Computed values

## cubic Mg$_2$Ga$_6$N [No. 225]
HSE06 results
computed band gap: 0.00 eV

## orthorhombic Ti$_5$Ru$_6$ [No. 71], -1% equibiaxial strain in (100)
r2SCAN results
computed band gap: 0.00 eV

## orthorhombic TaNb$_2$C [No. 65]
vdW-DF-C09 results
computed band gap: 0.00 eV

## trigonal Sc$_5$SbS$_4$Te$_5$ [No. 156]
HSE06+D3(BJ) results
computed band gap: 0.42 eV

## monoclinic SnHfBr$_6$ [No. 12]
DSH results
computed band gap: 3.75 eV

## Y3SiN [Pm-3m], on the lattice of Y3GeN
N12 results
computed band gap: 0.00 eV

## trigonal SrMnSO$_6$ [No. 149]
DD-RSH-CAM results
computed band gap: 4.84 eV

## trigonal LaLiCdAs$_2$ [No. 156]
r2SCAN0 results
computed band gap: 2.15 eV

## TaAu5 [P4/mmm]
LAK results
computed band gap: 0.00 eV

## Li2CsAsI6 [R-3]
HSE06 results
computed band gap: 3.38 eV

## tetragonal Ba$_2$FeTaO$_6$ (barium iron tantalate) [No. 123], +1.6% equibiaxial strain in (001)
PBEsol+DMFT results
remark: not the ground state
computed band gap: 0.00 eV

## Cs4RbAuO2S [P4/mmm]
RS-DDH results
computed band gap: 3.30 eV

## rhombohedral ordered Zr$_6$Al$_{0.5}$Ga$_{0.5}$O [No. 148], +1.5% equibiaxial strain in (0001)
OFR2 results
computed band gap: 0.00 eV

## monoclinic Hg$_3$ZrSe$_2$Br$_6$ [No. 14]
HSE06 results
computed band gap: 3.09 eV

## rhombohedral In$_3$Te$_4$ [No. 166], uniaxially strained by +1.5% along [0001]
vdW-DF results
computed band gap: 0.00 eV

## monoclinic SiF$_4$ (silicon tetrafluoride) [No. 15]
HSE06+D3 results
computed band gap: 10.26 eV